DFT results

- RhSi (Pnma), off-center O on Si's site: r2SCAN + defect scattering theory (remark: not checked against measurements; only the initial slope, as a whole at.% may add far less) direction-averaged residual resistivity per atomic percent in the dilute limit 310 μΩ cm per at.%, dilute-limit defect resistivity per at.% for current along a 683 μΩ cm per at.%, dilute-limit defect resistivity per at.% for current along b 45.9 μΩ cm per at.%, residual resistivity increase per at.% of defects along [001], dilute limit 200 μΩ cm per at.%
- CH₃NH₂ adsorbed on the Si-terminated HfSi(210) surface (b < c < a): r2SCAN+rVV10//rev-vdW-DF2 (remark: the same calculation in rev-vdW-DF2 missed its lab check) adsorption energy E_ads (negative = bound) -1.61 eV, energy of formation from CH₄(g), NH₃(g) and H₂(g) -0.46 eV
- WSi2 (I4/mmm), free-standing 0.91 nm thick (110) film, 4 atomic layers, 300 K, current along [1-1-1]: PBEsol + non-self-consistent spin-orbit coupling on rescaled r2SCAN geometries (remark: not checked against measurements) ballistic conductance divided by width (G_b/W) 6.55 G₀/nm, ballistic conductance normalised to cross-sectional area 0.559 ×10¹⁵ S/m², ballistic conductance per unit area relative to bulk 3.41, relative conductivity σ/σ_bulk (constant-τ approximation, same τ for both) 1.77
- gas-phase DEA reaction SnH₂(SiH₃) + e⁻ → SnH(SiH₃)⁻ + H: ωB97M-V//ωB97X-D3(BJ) (remark: not checked against measurements) E_th (thermochemical, 0 K) 0.59 eV
- yttrium-doped Hf₀.₅Zr₀.₅O₂ in the polar Pca2_1 phase, Y on 18.8% of cation sites with compensating V_O on 4.69% of O sites, no applied stress, one SQS realization with cell contents Hf₁₃Zr₁₃Y₆O₆₁: r2SCAN (remark: not checked against measurements; the polar phase is strongly distorted; a more distorted form of the stress-free polar phase is lower) ⟨ε_∞⟩ 4.63
- gas-phase reaction MoOF4 + B(OH)(OSiH3)2 → Mo(OB(OSiH3)2)(OH)F4, second reactant: a molecular model of boron's hydroxyl; surface modeled: silica: transition-state theory with Eckart tunneling on PW6B95-D3(BJ)//ωB97X-D3(BJ) (ωB97X-V for some structures) (remark: not checked against measurements) log10 of the bimolecular rate constant in cm³/(molecule·s) at 100 °C (high-pressure limit) -30.2, log10 of the bimolecular rate constant in cm³/(molecule·s) at 200 °C (high-pressure limit) -27.2, log10 of the bimolecular rate constant in cm³/(molecule·s) at 300 °C (high-pressure limit) -25.1, log10 of the bimolecular rate constant in cm³/(molecule·s) at 400 °C (high-pressure limit) -23.7
- monoclinic ZrO₂, Sb replacing Zr, +1 charge state, 1 × 10²⁰ defects per cm³, excluding scattering by free carriers, isotropic average: r2SCAN + T-matrix and Boltzmann transport (remark: this method missed its lab check on dopants that give free carriers; the defect's scattering is probably a little low; the host's anharmonic force constants fit less well than usual) lattice thermal conductivity κ_L at room temperature including only the force-constant perturbation of the defect 8.93 W m⁻¹ K⁻¹
- O(2×1)/Mo(110) with threefold-hollow adsorption at θ_O = 0.5, surface Mo atom (bonded to O and 10 Mo, and to C and O of the adsorbate; 1.1 Å below the adsorbate-free surface's top heavy atom; one of 2 alike) beside reacted Mo(CO)6 (split into C5MoO5 (on Mo and O) and CO (on Mo)), adsorbed at a surface density of 0.89 × 10¹⁴ per cm²: r2SCAN ΔSCF on r2SCAN+rVV10 geometries (remark: its lab check passed, but had no case like this; other products may be lower) Mo 3d5/2 binding energy (referenced to the Fermi level, calibrated to one measured line) 228.08 eV, ΔE_B(Mo 3d5/2) relative to the substrate line 0.18 eV, initial-state contribution to the Mo 3d5/2 core-level shift relative to the substrate peak 0.33 eV, final-state relaxation term in BE(Mo 3d5/2) − BE(substrate Mo 3d5/2) -0.15 eV